Relaxed structures from a DFT study of an adatom of Si on free-standing monolayer phosphorene

They can include metastable forms and reference structures, such as a clean host or a free molecule. Learned potentials proposed many of the starting structures, and made any amorphous part.

A slab (P144Si, charge +2), relaxed in r2SCAN+rVV10:
145
Lattice="19.7268 0 0 0 27.5215 0 0 0 18" pbc="T T F"
P 0.001 4.189 7.178
P 1.662 2.745 7.258
P 18.066 2.745 7.255
P 3.335 4.192 7.407
P 16.393 4.192 7.401
P 0.001 26.922 7.44
P 4.964 2.69 7.476
P 14.763 2.691 7.47
P 6.604 4.176 7.523
P 13.122 4.176 7.518
P 8.232 2.685 7.573
P 11.494 2.685 7.57
P 9.863 4.169 7.565
P 1.636 7.321 7.62
P 8.22 7.305 7.647
P 11.506 7.306 7.645
P 14.799 7.296 7.648
P 18.091 7.322 7.618
P 4.928 7.295 7.652
P 0.001 8.793 7.689
P 3.29 8.77 7.707
P 6.568 8.768 7.713
P 9.863 8.781 7.704
P 13.158 8.769 7.711
P 16.437 8.771 7.705
P 1.707 25.541 7.666
P 18.021 25.541 7.664
P 3.256 27.115 7.692
P 6.579 27.114 7.703
P 9.863 27.101 7.7
P 13.148 27.113 7.699
P 16.472 27.114 7.688
P 1.645 11.894 7.831
P 4.93 11.885 7.832
P 8.217 11.877 7.832
P 11.51 11.877 7.831
P 14.797 11.886 7.83
P 18.082 11.895 7.831
P 0 22.494 7.842
P 8.216 25.63 7.761
P 11.51 25.63 7.76
P 4.916 25.672 7.784
P 14.812 25.671 7.781
P 9.863 13.344 7.865
P 0 13.361 7.86
P 3.291 13.359 7.863
P 6.577 13.35 7.867
P 13.15 13.35 7.865
P 16.436 13.359 7.862
P 1.647 16.47 7.911
P 4.937 16.47 7.914
P 8.223 16.47 7.915
P 11.504 16.47 7.915
P 14.79 16.47 7.913
P 18.08 16.469 7.91
P 0 17.935 7.915
P 3.293 17.937 7.918
P 6.58 17.939 7.923
P 9.863 17.942 7.92
P 13.147 17.939 7.921
P 16.435 17.936 7.917
P 1.655 21.037 7.871
P 4.944 21.047 7.89
P 14.784 21.047 7.888
P 18.073 21.037 7.87
P 8.221 21.071 7.895
P 11.506 21.071 7.895
P 3.298 22.507 7.86
P 6.571 22.534 7.869
P 9.863 22.541 7.875
P 13.156 22.534 7.867
P 16.43 22.507 7.858
P 1.504 1.927 9.345
P 18.222 1.927 9.343
P 0 4.939 9.305
P 0 0.331 9.457
P 3.286 4.872 9.546
P 16.44 4.872 9.54
P 4.939 2.007 9.618
P 14.789 2.008 9.613
P 6.584 4.93 9.644
P 13.143 4.929 9.64
P 13.174 0.5 9.75
P 8.221 1.952 9.702
P 11.507 1.952 9.699
P 9.864 4.955 9.673
P 1.658 6.35 9.67
P 18.068 6.349 9.667
P 4.914 6.367 9.703
P 8.214 6.419 9.71
P 11.515 6.418 9.708
P 14.813 6.366 9.698
P 6.554 0.499 9.754
P 9.864 0.473 9.762
P 3.255 0.589 9.76
P 16.472 0.589 9.755
P 0 9.527 9.814
P 3.281 9.519 9.828
P 6.571 9.511 9.835
P 9.864 9.511 9.831
P 13.156 9.511 9.833
P 16.445 9.519 9.826
P 1.634 24.86 9.808
P 18.092 24.86 9.807
P 1.643 10.994 9.89
P 4.93 10.985 9.893
P 8.218 10.982 9.894
P 11.51 10.982 9.893
P 14.798 10.985 9.891
P 18.083 10.994 9.889
P 0 23.388 9.898
P 3.285 23.403 9.924
P 6.57 23.422 9.936
P 9.864 23.424 9.942
P 13.157 23.422 9.934
P 16.442 23.403 9.922
P 4.919 24.887 9.894
P 8.215 24.895 9.885
P 11.513 24.895 9.884
P 14.808 24.887 9.891
P 0 14.15 9.963
P 3.289 14.147 9.966
P 6.577 14.142 9.97
P 9.864 14.137 9.97
P 13.15 14.142 9.969
P 16.438 14.147 9.966
P 1.645 15.62 9.989
P 4.935 15.617 9.993
P 8.223 15.612 9.994
P 11.505 15.612 9.993
P 14.792 15.617 9.992
P 18.081 15.62 9.989
P 0 18.775 9.997
P 3.29 18.777 10.001
P 6.582 18.778 10.008
P 9.864 18.788 10.004
P 13.146 18.778 10.007
P 16.437 18.777 10
P 1.644 20.246 9.974
P 4.936 20.247 9.989
P 14.791 20.248 9.988
P 18.083 20.247 9.973
P 8.219 20.259 9.993
P 11.509 20.259 9.992
Si -0.002 3.13 10.822

A slab (P144Si, charge +2, net moment 2 μB), relaxed in r2SCAN+rVV10:
145
Lattice="19.7268 0 0 0 27.5215 0 0 0 18" pbc="T T F"
P 1.651 2.726 7.132
P 19.707 4.144 7.129
P 4.941 2.71 7.32
P 14.772 2.685 7.336
P 18.056 2.679 7.282
P 3.303 4.192 7.278
P 6.589 4.184 7.331
P 16.418 4.16 7.321
P 8.22 2.702 7.372
P 11.498 2.698 7.373
P 9.863 4.171 7.37
P 13.141 4.167 7.372
P 1.676 7.349 7.35
P 4.95 7.329 7.366
P 8.243 7.31 7.393
P 11.535 7.29 7.424
P 3.322 8.82 7.391
P 6.605 8.788 7.413
P 9.897 8.765 7.436
P 19.721 8.77 7.443
P 11.464 25.627 7.447
P 14.755 25.604 7.424
P 18.037 25.571 7.402
P 19.683 27.041 7.356
P 9.826 27.102 7.432
P 13.118 27.082 7.403
P 16.41 27.063 7.377
P 18.13 7.248 7.484
P 14.822 7.258 7.464
P 13.191 8.742 7.467
P 16.48 8.705 7.506
P 1.649 11.883 7.48
P 4.943 11.886 7.47
P 8.232 11.879 7.475
P 11.524 11.869 7.489
P 14.814 11.862 7.499
P 18.089 11.871 7.5
P 0 13.346 7.492
P 9.881 13.336 7.492
P 13.17 13.329 7.501
P 16.447 13.339 7.503
P 3.295 13.353 7.482
P 6.59 13.35 7.483
P 1.639 16.463 7.503
P 4.927 16.465 7.502
P 8.214 16.466 7.503
P 11.502 16.466 7.504
P 14.79 16.463 7.506
P 18.078 16.462 7.505
P 3.282 17.934 7.506
P 6.57 17.933 7.507
P 9.858 17.93 7.506
P 13.146 17.93 7.505
P 16.433 17.931 7.505
P 19.721 17.933 7.505
P 1.633 21.048 7.5
P 14.77 21.044 7.493
P 18.065 21.042 7.491
P 4.913 21.056 7.511
P 8.191 21.066 7.509
P 11.479 21.058 7.501
P 3.271 22.524 7.509
P 6.546 22.533 7.508
P 9.836 22.525 7.499
P 13.128 22.516 7.486
P 16.417 22.508 7.482
P 19.71 22.511 7.491
P 1.639 25.621 7.452
P 4.88 25.688 7.515
P 8.169 25.65 7.476
P 3.229 27.145 7.492
P 6.538 27.134 7.47
P 1.513 1.936 9.226
P 0.118 4.938 9.222
P 16.426 0.422 9.449
P 19.665 0.391 9.419
P 14.782 1.882 9.437
P 18.075 1.911 9.403
P 3.288 4.963 9.397
P 6.579 4.991 9.43
P 1.696 6.481 9.415
P 4.935 6.452 9.439
P 9.839 0.444 9.509
P 13.136 0.421 9.48
P 6.539 0.489 9.538
P 8.21 1.932 9.488
P 11.498 1.893 9.474
P 4.922 2 9.451
P 13.15 4.942 9.486
P 16.438 4.875 9.451
P 9.862 4.981 9.47
P 11.521 6.43 9.503
P 14.821 6.385 9.534
P 8.224 6.453 9.471
P 0.025 9.563 9.545
P 3.306 9.568 9.51
P 6.589 9.561 9.524
P 9.878 9.557 9.542
P 14.771 24.832 9.536
P 18.054 24.825 9.521
P 3.243 0.566 9.569
P 18.116 6.31 9.563
P 13.171 9.549 9.566
P 16.466 9.548 9.591
P 1.664 11.039 9.561
P 4.95 11.037 9.551
P 8.235 11.026 9.556
P 11.526 11.018 9.571
P 14.817 11.015 9.585
P 18.103 11.028 9.585
P 0.002 14.163 9.586
P 3.29 14.161 9.579
P 6.579 14.161 9.581
P 9.867 14.161 9.586
P 13.157 14.162 9.592
P 16.442 14.164 9.594
P 1.646 15.633 9.59
P 4.934 15.63 9.588
P 8.223 15.627 9.59
P 11.511 15.625 9.592
P 14.797 15.632 9.596
P 18.085 15.635 9.595
P 3.275 18.757 9.598
P 6.563 18.759 9.599
P 9.849 18.766 9.595
P 13.137 18.764 9.594
P 16.426 18.761 9.593
P 19.714 18.758 9.594
P 1.631 20.228 9.592
P 4.918 20.227 9.6
P 8.203 20.229 9.599
P 11.492 20.23 9.593
P 14.781 20.231 9.589
P 18.07 20.23 9.587
P 3.257 23.366 9.594
P 6.543 23.378 9.594
P 9.834 23.376 9.582
P 13.125 23.368 9.568
P 16.41 23.356 9.563
P 19.697 23.354 9.571
P 1.608 24.83 9.554
P 4.894 24.845 9.6
P 8.189 24.844 9.576
P 11.482 24.837 9.553
Si 0.793 3.43 10.871

A slab (P144Si), relaxed in r2SCAN+rVV10:
145
Lattice="19.7268 0 0 0 27.5215 0 0 0 18" pbc="T T F"
P 18.174 25.559 7.203
P 0.112 26.997 7.303
P 1.77 25.528 7.38
P 1.726 20.987 7.501
P 5.012 21.009 7.519
P 8.3 21.025 7.524
P 11.563 21.01 7.524
P 14.859 21.049 7.55
P 18.131 21.008 7.51
P 0.076 22.45 7.473
P 3.366 22.471 7.483
P 6.653 22.487 7.497
P 9.94 22.502 7.506
P 13.195 22.497 7.525
P 16.513 22.51 7.536
P 5.054 25.616 7.479
P 14.828 25.587 7.458
P 8.331 25.665 7.522
P 3.375 27.054 7.493
P 6.67 27.119 7.545
P 11.472 2.823 7.576
P 14.697 2.991 7.566
P 16.426 4.347 7.562
P 13.009 4.41 7.566
P 11.414 7.374 7.644
P 13.079 8.832 7.65
P 9.834 13.349 7.644
P 13.132 13.343 7.639
P 16.428 13.338 7.644
P 1.668 16.44 7.595
P 4.957 16.442 7.599
P 8.241 16.44 7.599
P 11.531 16.446 7.6
P 14.815 16.442 7.598
P 18.102 16.442 7.594
P 0.024 17.907 7.571
P 3.315 17.909 7.572
P 6.603 17.912 7.574
P 9.887 17.911 7.578
P 13.178 17.916 7.578
P 16.459 17.911 7.578
P 11.632 25.728 7.578
P 16.539 26.983 7.618
P 9.959 27.158 7.573
P 13.3 27.179 7.571
P 4.842 2.669 7.725
P 8.165 2.734 7.659
P 6.474 4.159 7.721
P 9.779 4.235 7.655
P 8.142 7.311 7.691
P 14.725 7.357 7.675
P 3.212 8.713 7.748
P 6.48 8.75 7.716
P 9.755 8.823 7.67
P 16.418 8.777 7.691
P 19.701 8.755 7.734
P 1.628 11.866 7.682
P 4.905 11.868 7.674
P 8.186 11.88 7.666
P 11.477 11.881 7.655
P 14.777 11.875 7.657
P 18.069 11.868 7.672
P 3.268 13.339 7.656
P 6.544 13.345 7.652
P 19.715 13.335 7.654
P 3.142 4.084 7.829
P 1.572 7.241 7.776
P 4.857 7.257 7.754
P 18.058 7.297 7.753
P 1.521 2.582 7.915
P 17.788 2.63 7.982
P 19.543 3.981 8.004
P 19.56 0.395 9.3
P 18.244 24.765 9.301
P 1.734 24.797 9.493
P 3.37 0.164 9.648
P 11.592 1.925 9.641
P 0.045 18.761 9.646
P 3.338 18.76 9.649
P 1.694 20.226 9.61
P 4.983 20.232 9.625
P 8.27 20.235 9.629
P 11.548 20.231 9.629
P 14.842 20.236 9.642
P 18.129 20.229 9.613
P 0.128 23.288 9.557
P 3.376 23.325 9.562
P 6.668 23.322 9.578
P 9.953 23.347 9.593
P 13.211 23.311 9.609
P 16.519 23.382 9.621
P 5.026 24.785 9.564
P 8.304 24.802 9.595
P 11.598 24.818 9.639
P 14.83 24.809 9.552
P 6.649 0.338 9.668
P 9.959 0.437 9.663
P 13.372 0.574 9.657
P 8.254 1.857 9.72
P 14.694 2.384 9.701
P 13.036 5.107 9.698
P 16.326 5.103 9.67
P 11.401 6.569 9.733
P 13.1 9.619 9.748
P 0.002 14.192 9.729
P 3.289 14.196 9.732
P 6.571 14.193 9.731
P 9.861 14.191 9.724
P 13.151 14.184 9.721
P 16.441 14.187 9.722
P 1.646 15.663 9.701
P 4.933 15.666 9.705
P 8.219 15.66 9.704
P 11.511 15.656 9.702
P 14.797 15.653 9.7
P 18.085 15.658 9.698
P 6.625 18.765 9.651
P 9.905 18.758 9.657
P 13.194 18.768 9.656
P 16.481 18.763 9.655
P 4.928 1.723 9.756
P 6.516 4.977 9.81
P 9.809 5.042 9.753
P 4.859 6.432 9.845
P 8.139 6.474 9.778
P 14.688 6.567 9.76
P 3.243 9.6 9.815
P 6.527 9.606 9.793
P 9.806 9.622 9.765
P 16.398 9.611 9.773
P 19.694 9.614 9.807
P 1.613 11.082 9.787
P 4.885 11.072 9.776
P 8.163 11.089 9.767
P 11.457 11.089 9.753
P 14.755 11.08 9.754
P 18.047 11.078 9.773
P 16.535 27.302 9.829
P 1.631 1.501 9.881
P 3.209 4.957 9.892
P 1.565 6.434 9.88
P 18.004 6.514 9.856
P 16.884 1.937 9.995
P 19.614 4.992 9.992
Si 18.485 26.529 10.797

A slab (P144Si), relaxed in r2SCAN+rVV10:
145
Lattice="19.7268 0 0 0 27.5215 0 0 0 18" pbc="T T F"
P 1.653 25.681 7.21
P 0.001 27.115 7.168
P 16.374 22.425 7.338
P 3.308 27.147 7.328
P 8.272 2.742 7.422
P 1.72 2.792 7.402
P 4.978 2.78 7.386
P 6.641 4.231 7.436
P 3.357 4.278 7.409
P 14.719 20.943 7.357
P 11.445 21.027 7.415
P 18.029 20.969 7.374
P 9.816 22.519 7.417
P 13.114 22.465 7.362
P 19.634 22.496 7.405
P 11.522 25.644 7.383
P 14.804 25.62 7.373
P 18.105 25.641 7.438
P 4.949 25.672 7.36
P 8.237 25.654 7.391
P 6.604 27.14 7.359
P 9.885 27.121 7.397
P 13.173 27.109 7.411
P 16.449 27.093 7.398
P 11.562 2.709 7.466
P 14.851 2.673 7.521
P 18.164 2.674 7.529
P 0.028 4.2 7.479
P 9.93 4.195 7.471
P 13.221 4.161 7.512
P 1.668 7.308 7.512
P 4.966 7.315 7.5
P 8.253 7.306 7.506
P 11.542 7.291 7.525
P 14.829 7.283 7.538
P 18.104 7.292 7.536
P 0.015 8.767 7.523
P 3.313 8.778 7.51
P 6.612 8.782 7.512
P 9.902 8.768 7.524
P 13.187 8.755 7.536
P 16.461 8.76 7.537
P 1.644 11.88 7.521
P 4.932 11.88 7.521
P 8.219 11.878 7.522
P 11.506 11.877 7.524
P 14.793 11.877 7.525
P 18.082 11.879 7.524
P 3.287 13.349 7.515
P 6.574 13.348 7.516
P 9.86 13.347 7.516
P 13.148 13.346 7.514
P 16.436 13.347 7.511
P 19.725 13.349 7.512
P 11.463 16.449 7.485
P 14.759 16.443 7.474
P 1.627 16.471 7.497
P 4.902 16.477 7.506
P 8.177 16.473 7.5
P 18.062 16.46 7.481
P 3.262 17.949 7.498
P 9.826 17.932 7.477
P 13.111 17.914 7.458
P 16.404 17.917 7.454
P 19.705 17.934 7.479
P 6.538 17.95 7.496
P 1.608 21.093 7.482
P 4.852 21.137 7.525
P 8.148 21.075 7.462
P 3.209 22.606 7.538
P 6.524 22.569 7.48
P 16.506 4.124 7.553
P 0.157 0.362 9.259
P 1.465 24.916 9.309
P 3.312 0.409 9.441
P 6.594 0.433 9.449
P 13.157 23.315 9.442
P 16.453 23.283 9.391
P 14.826 24.743 9.435
P 16.47 0.301 9.512
P 9.882 0.399 9.496
P 13.174 0.352 9.526
P 11.546 1.847 9.539
P 1.731 1.937 9.465
P 4.953 1.897 9.451
P 8.25 1.884 9.495
P 3.337 5.001 9.532
P 6.615 4.994 9.548
P 13.108 18.762 9.535
P 16.395 18.767 9.528
P 11.472 20.242 9.519
P 14.749 20.235 9.482
P 18.032 20.245 9.496
P 19.633 23.302 9.483
P 6.543 23.435 9.548
P 9.848 23.367 9.493
P 11.526 24.799 9.463
P 8.226 24.866 9.496
P 4.933 24.954 9.485
P 18.158 1.736 9.598
P 14.841 1.805 9.59
P 0.05 4.989 9.578
P 9.901 4.983 9.574
P 13.191 4.973 9.606
P 16.489 4.974 9.631
P 11.548 6.448 9.607
P 14.837 6.44 9.623
P 1.688 6.465 9.591
P 4.978 6.473 9.578
P 8.261 6.459 9.586
P 18.126 6.453 9.62
P 0.013 9.591 9.611
P 3.302 9.588 9.604
P 6.592 9.588 9.606
P 9.88 9.587 9.614
P 13.168 9.589 9.622
P 16.452 9.593 9.622
P 1.657 11.059 9.611
P 4.945 11.058 9.61
P 8.235 11.059 9.613
P 11.522 11.059 9.616
P 14.807 11.063 9.619
P 18.095 11.062 9.616
P 3.273 14.185 9.6
P 6.56 14.184 9.601
P 9.843 14.182 9.6
P 13.134 14.186 9.596
P 16.424 14.19 9.592
P 19.711 14.189 9.594
P 1.629 15.656 9.589
P 4.915 15.654 9.596
P 8.2 15.655 9.593
P 11.485 15.654 9.584
P 14.776 15.658 9.576
P 18.067 15.66 9.579
P 3.242 18.796 9.58
P 6.531 18.8 9.577
P 9.821 18.784 9.554
P 19.68 18.779 9.558
P 1.59 20.258 9.566
P 4.883 20.271 9.596
P 8.181 20.262 9.554
P 3.231 23.554 9.609
P 18.13 24.915 9.575
Si 0.467 26.284 10.832

A slab (P144Si), relaxed in r2SCAN+rVV10:
145
Lattice="19.7268 0 0 0 27.5215 0 0 0 18" pbc="T T F"
P 18.078 25.662 7.165
P 0.006 27.09 7.152
P 14.747 2.784 7.314
P 18.002 2.773 7.346
P 16.374 4.274 7.333
P 1.706 20.955 7.346
P 3.341 22.435 7.321
P 1.643 25.616 7.347
P 4.941 25.613 7.333
P 14.789 25.664 7.337
P 3.289 27.082 7.344
P 13.136 27.132 7.325
P 16.432 27.134 7.318
P 8.166 2.702 7.403
P 11.46 2.741 7.354
P 6.505 4.151 7.442
P 9.798 4.19 7.396
P 13.083 4.24 7.353
P 19.699 4.176 7.421
P 8.184 7.288 7.44
P 11.472 7.305 7.421
P 14.76 7.312 7.414
P 18.06 7.3 7.43
P 9.823 8.767 7.438
P 13.114 8.782 7.425
P 16.415 8.773 7.426
P 19.712 8.761 7.441
P 1.644 11.88 7.448
P 4.933 11.88 7.45
P 8.22 11.88 7.45
P 11.506 11.882 7.448
P 14.794 11.883 7.445
P 18.082 11.882 7.445
P 3.29 13.349 7.447
P 0.002 13.35 7.447
P 16.439 13.352 7.45
P 4.97 16.447 7.435
P 1.667 16.459 7.436
P 8.262 16.46 7.448
P 0.023 17.931 7.443
P 3.324 17.918 7.424
P 6.613 17.922 7.432
P 5.003 20.973 7.358
P 8.285 21.033 7.406
P 18.112 21.061 7.441
P 0.084 22.464 7.363
P 6.621 22.478 7.359
P 9.915 22.522 7.41
P 8.22 25.634 7.363
P 11.505 25.645 7.37
P 6.571 27.1 7.371
P 9.856 27.111 7.362
P 1.559 2.648 7.488
P 4.877 2.661 7.46
P 3.213 4.103 7.491
P 1.622 7.284 7.454
P 4.897 7.277 7.454
P 3.264 8.754 7.453
P 6.538 8.751 7.451
P 6.578 13.35 7.45
P 9.865 13.351 7.452
P 13.151 13.352 7.452
P 11.547 16.479 7.462
P 14.821 16.478 7.464
P 18.099 16.471 7.452
P 9.9 17.94 7.452
P 16.462 17.947 7.466
P 13.188 17.954 7.467
P 11.579 21.075 7.452
P 14.872 21.129 7.506
P 13.206 22.566 7.468
P 16.524 22.587 7.505
P 19.56 0.327 9.245
P 18.26 24.914 9.264
P 16.427 0.4 9.434
P 13.15 0.454 9.403
P 11.49 1.898 9.434
P 14.789 1.916 9.383
P 18 1.937 9.412
P 0.086 23.292 9.43
P 3.288 23.304 9.385
P 6.586 23.326 9.438
P 4.924 24.767 9.41
P 3.268 0.288 9.463
P 6.562 0.358 9.48
P 9.858 0.413 9.451
P 4.887 1.801 9.531
P 8.189 1.856 9.482
P 6.535 4.974 9.53
P 9.827 4.986 9.496
P 13.111 4.998 9.465
P 16.389 4.999 9.453
P 19.675 4.986 9.512
P 1.6 6.449 9.54
P 4.888 6.439 9.541
P 8.178 6.449 9.524
P 11.466 6.464 9.503
P 14.75 6.473 9.493
P 18.037 6.464 9.512
P 3.274 9.585 9.539
P 6.558 9.581 9.539
P 9.845 9.581 9.53
P 13.133 9.582 9.521
P 16.424 9.58 9.52
P 19.713 9.583 9.529
P 14.781 11.05 9.53
P 1.631 11.054 9.536
P 4.919 11.055 9.539
P 8.203 11.052 9.537
P 11.491 11.052 9.534
P 18.069 11.051 9.531
P 0.015 14.175 9.535
P 3.303 14.176 9.534
P 6.593 14.173 9.539
P 9.881 14.173 9.542
P 13.166 14.171 9.544
P 16.453 14.172 9.541
P 1.66 15.646 9.529
P 4.951 15.644 9.53
P 8.239 15.643 9.539
P 11.526 15.644 9.547
P 14.811 15.641 9.548
P 18.097 15.643 9.538
P 0.046 18.766 9.526
P 3.332 18.755 9.504
P 6.618 18.761 9.515
P 9.906 18.778 9.535
P 1.695 20.231 9.467
P 4.973 20.229 9.473
P 8.256 20.24 9.507
P 18.136 20.245 9.53
P 11.548 20.255 9.542
P 9.891 23.373 9.486
P 13.195 23.434 9.535
P 1.645 24.846 9.471
P 8.218 24.812 9.452
P 11.516 24.871 9.48
P 14.811 24.949 9.462
P 1.57 1.704 9.561
P 3.238 4.971 9.562
P 13.196 18.79 9.554
P 16.484 18.782 9.553
P 14.846 20.26 9.576
P 16.512 23.541 9.575
Si 18.994 26.357 10.848

A slab (P144Si, net moment 2 μB), relaxed in r2SCAN+rVV10:
145
Lattice="19.7268 0 0 0 27.5215 0 0 0 18" pbc="T T F"
P 18.083 25.671 7.166
P 0.001 13.334 7.441
P 3.289 13.336 7.442
P 6.576 13.337 7.443
P 9.864 13.337 7.443
P 13.151 13.336 7.442
P 16.439 13.334 7.441
P 1.648 16.452 7.403
P 4.935 16.454 7.405
P 8.22 16.457 7.406
P 11.505 16.454 7.405
P 14.791 16.452 7.403
P 18.083 16.452 7.4
P 0.003 17.92 7.392
P 3.291 17.924 7.392
P 6.576 17.927 7.392
P 9.864 17.927 7.392
P 13.149 17.924 7.392
P 16.437 17.92 7.392
P 1.658 21.029 7.358
P 14.781 21.029 7.358
P 18.083 21.028 7.355
P 4.932 21.056 7.373
P 8.22 21.055 7.37
P 11.507 21.056 7.373
P 0.005 22.494 7.357
P 3.283 22.522 7.372
P 6.576 22.528 7.369
P 9.864 22.528 7.369
P 13.156 22.522 7.372
P 16.434 22.493 7.356
P 1.646 25.654 7.356
P 4.932 25.653 7.374
P 8.22 25.653 7.382
P 11.508 25.653 7.374
P 14.794 25.654 7.356
P 3.288 27.129 7.388
P 6.576 27.125 7.397
P 9.864 27.125 7.398
P 13.152 27.13 7.388
P 16.447 27.115 7.363
P 19.719 27.115 7.361
P 1.648 2.719 7.489
P 4.926 2.725 7.457
P 8.22 2.72 7.456
P 11.514 2.725 7.457
P 14.792 2.719 7.489
P 18.083 2.723 7.473
P 0.009 4.19 7.479
P 3.291 4.206 7.474
P 6.574 4.188 7.478
P 9.866 4.188 7.478
P 13.149 4.206 7.474
P 16.431 4.191 7.479
P 1.647 7.286 7.495
P 4.933 7.288 7.495
P 8.22 7.29 7.493
P 11.507 7.287 7.495
P 14.793 7.286 7.495
P 18.083 7.284 7.5
P 0.001 8.752 7.487
P 3.29 8.757 7.487
P 6.577 8.759 7.487
P 9.863 8.759 7.487
P 13.15 8.757 7.487
P 16.439 8.752 7.487
P 1.645 11.866 7.457
P 4.933 11.867 7.459
P 8.22 11.868 7.459
P 11.507 11.867 7.459
P 14.794 11.866 7.457
P 18.083 11.865 7.456
P 18.084 24.807 9.236
P 18.083 20.231 9.45
P 0.015 23.333 9.446
P 16.425 23.333 9.445
P 1.629 24.84 9.445
P 14.811 24.84 9.445
P 16.547 0.303 9.497
P 19.621 0.305 9.495
P 3.276 0.385 9.493
P 6.571 0.395 9.5
P 9.869 0.395 9.5
P 13.164 0.385 9.494
P 4.917 1.856 9.529
P 8.22 1.861 9.528
P 11.523 1.856 9.53
P 0.001 14.183 9.52
P 3.289 14.184 9.522
P 6.577 14.184 9.522
P 9.863 14.184 9.523
P 13.15 14.184 9.522
P 16.439 14.183 9.52
P 1.645 15.652 9.501
P 4.933 15.653 9.504
P 8.22 15.655 9.504
P 11.507 15.653 9.504
P 14.795 15.653 9.501
P 18.083 15.652 9.498
P 0.001 18.762 9.472
P 3.291 18.765 9.475
P 6.576 18.77 9.473
P 9.863 18.77 9.473
P 13.149 18.765 9.475
P 16.439 18.762 9.472
P 1.644 20.232 9.454
P 4.931 20.239 9.465
P 8.22 20.24 9.462
P 11.508 20.239 9.465
P 14.795 20.232 9.454
P 6.572 23.349 9.459
P 9.868 23.349 9.459
P 3.274 23.358 9.46
P 13.165 23.358 9.46
P 4.927 24.819 9.459
P 8.22 24.817 9.466
P 11.513 24.819 9.459
P 1.631 1.845 9.553
P 14.81 1.844 9.553
P 18.084 1.908 9.551
P 0 4.99 9.575
P 3.29 4.994 9.573
P 6.575 4.993 9.574
P 9.865 4.993 9.574
P 13.15 4.993 9.573
P 16.44 4.991 9.575
P 1.644 6.462 9.584
P 4.933 6.467 9.584
P 8.22 6.463 9.581
P 11.506 6.467 9.584
P 14.796 6.463 9.584
P 18.083 6.463 9.589
P 0.001 9.594 9.568
P 3.289 9.595 9.569
P 6.577 9.596 9.57
P 9.863 9.596 9.57
P 13.151 9.595 9.57
P 16.439 9.594 9.568
P 1.644 11.064 9.555
P 4.933 11.066 9.557
P 8.22 11.069 9.557
P 11.507 11.066 9.557
P 14.795 11.064 9.555
P 18.083 11.063 9.554
Si 18.087 26.386 10.834

A slab (P144Si, charge +1, net moment 1 μB), relaxed in r2SCAN+rVV10:
145
Lattice="19.7268 0 0 0 27.5215 0 0 0 18" pbc="T T F"
P 1.656 25.667 7.136
P 19.71 27.084 7.136
P 14.771 25.624 7.34
P 18.058 25.62 7.286
P 4.947 25.651 7.325
P 3.308 27.131 7.286
P 6.595 27.126 7.34
P 16.418 27.1 7.325
P 4.954 2.743 7.377
P 8.247 2.723 7.404
P 11.536 2.703 7.435
P 1.681 2.767 7.357
P 3.327 4.235 7.397
P 6.609 4.203 7.421
P 9.9 4.185 7.443
P 19.723 4.185 7.448
P 1.642 21.043 7.445
P 11.466 21.043 7.44
P 14.756 21.025 7.418
P 18.038 20.993 7.394
P 9.83 22.526 7.433
P 13.119 22.505 7.402
P 16.411 22.485 7.375
P 19.685 22.46 7.353
P 8.225 25.64 7.38
P 11.5 25.636 7.381
P 9.866 27.114 7.382
P 13.14 27.11 7.38
P 14.822 2.673 7.472
P 18.132 2.664 7.491
P 16.481 4.12 7.511
P 13.191 4.16 7.473
P 1.653 7.299 7.485
P 4.948 7.301 7.477
P 8.236 7.291 7.482
P 11.526 7.28 7.495
P 14.814 7.275 7.505
P 18.091 7.286 7.505
P 13.17 8.746 7.504
P 0.003 8.761 7.494
P 3.299 8.767 7.485
P 6.595 8.767 7.487
P 9.884 8.755 7.495
P 16.447 8.754 7.505
P 1.642 11.88 7.501
P 4.932 11.88 7.502
P 8.219 11.879 7.504
P 11.504 11.878 7.504
P 14.79 11.877 7.506
P 18.079 11.878 7.504
P 3.287 13.349 7.503
P 6.575 13.35 7.505
P 9.861 13.349 7.504
P 13.146 13.348 7.503
P 16.433 13.347 7.501
P 19.723 13.347 7.501
P 1.636 16.467 7.492
P 4.918 16.474 7.502
P 8.195 16.481 7.502
P 11.481 16.472 7.493
P 14.77 16.461 7.485
P 18.066 16.46 7.483
P 3.275 17.941 7.502
P 9.84 17.947 7.493
P 13.129 17.936 7.479
P 16.417 17.926 7.475
P 19.712 17.928 7.482
P 6.551 17.952 7.502
P 4.884 21.108 7.509
P 8.174 21.068 7.47
P 3.233 22.564 7.489
P 6.544 22.555 7.47
P 0.123 0.357 9.226
P 1.516 24.871 9.226
P 3.29 0.379 9.404
P 6.584 0.406 9.439
P 1.699 1.899 9.421
P 4.938 1.867 9.45
P 19.667 23.328 9.417
P 16.427 23.361 9.448
P 14.782 24.821 9.438
P 18.077 24.848 9.403
P 16.438 0.291 9.454
P 9.866 0.395 9.481
P 13.152 0.358 9.494
P 14.823 1.804 9.541
P 8.228 1.873 9.483
P 11.524 1.852 9.513
P 0.028 4.981 9.548
P 3.31 4.985 9.513
P 6.593 4.977 9.53
P 9.881 4.97 9.548
P 1.611 20.247 9.545
P 18.056 20.243 9.51
P 11.485 20.258 9.545
P 14.772 20.25 9.527
P 6.543 23.424 9.539
P 9.842 23.376 9.511
P 13.138 23.354 9.481
P 11.5 24.832 9.48
P 4.927 24.937 9.453
P 8.214 24.869 9.493
P 18.117 1.724 9.568
P 13.172 4.963 9.571
P 16.467 4.965 9.594
P 8.239 6.445 9.563
P 11.528 6.438 9.578
P 14.817 6.433 9.59
P 18.105 6.444 9.588
P 1.667 6.454 9.564
P 4.954 6.453 9.557
P 0.005 9.582 9.584
P 3.294 9.579 9.578
P 6.583 9.577 9.581
P 9.871 9.575 9.587
P 13.158 9.576 9.592
P 16.443 9.582 9.592
P 4.938 11.048 9.587
P 8.227 11.047 9.59
P 11.513 11.046 9.592
P 1.649 11.05 9.588
P 14.798 11.051 9.595
P 18.087 11.052 9.592
P 3.279 14.177 9.591
P 6.568 14.177 9.594
P 9.852 14.182 9.591
P 13.138 14.181 9.59
P 16.427 14.18 9.586
P 19.716 14.178 9.587
P 1.634 15.647 9.582
P 4.922 15.647 9.59
P 18.072 15.649 9.577
P 8.207 15.652 9.59
P 11.495 15.654 9.585
P 14.782 15.651 9.58
P 3.261 18.784 9.585
P 6.548 18.795 9.587
P 9.838 18.79 9.575
P 13.126 18.783 9.56
P 16.411 18.774 9.554
P 19.699 18.773 9.561
P 4.898 20.263 9.591
P 8.193 20.265 9.568
P 3.248 23.504 9.567
Si 0.812 26.371 10.864
